Simulation summary

PET-OMat-S (machine-learned potential) run on Pb5SSe2Te2 in R3m, +2.4% biaxial strain in the (0001) plane, other dimensions held finished: E_strained − E_unstrained = 10.79 meV/atom, ⟨σ∥⟩ (tension positive) = 2.147 GPa
DFT-r2SCAN run on Cd7Si in P4/mmm, +1% uniaxial strain along [001] (remark: doubtful: the k-mesh, or the interpolation on it, may be too coarse) finished: E_strained − E_unstrained = 0.313 meV/atom
EAM (force field) run on Ag4 Al5 Cu1 in P-6m2, under uniaxial strain of -2.25% in the [0001] direction (remark: doubtful: it relaxed to a cell whose proportions differ from the given one's by over 8%) finished: E_strained − E_unstrained = 3.128 meV/atom, uniaxial stress σ (positive in tension) = -2.756 GPa
PET-OMAD-S (machine-learned potential) run on Ag3 Au3 Sn2 in Pmm2, under uniaxial strain of +1.6% in the [010] direction, other dimensions fixed finished: E_strained − E_unstrained = 2.066 meV/atom, uniaxial stress σ (positive in tension) = 2.098 GPa
PET-MAD-S 1.6 (machine-learned potential) run on Ge3Si in Cm, +3% biaxial strain in the (001) plane finished: E_strained − E_unstrained = 15.54 meV/atom, ⟨σ∥⟩ (tension positive) = 3.661 GPa
MACE-MPA-0 (machine-learned potential) run on Ca2Br3Cl in Pm, +2.4% uniaxial strain along [001] finished: E_strained − E_unstrained = 1.017 meV/atom, uniaxial stress σ (positive in tension) = 0.436 GPa
DFT-r2SCAN run on zinc-blende Si0.5Ge0.5 in F-43m, strained +2.25% in shear between [110] and [001] finished: E_strained − E_unstrained = 2.564 meV/atom, stress in shear = 1.706 GPa
PET-OMat-S (machine-learned potential) run on Hg1 Y1 in Pm-3m, +1% (001) biaxial strain finished: E_strained − E_unstrained = 1.355 meV/atom, ⟨σ∥⟩ (tension positive) = 0.834 GPa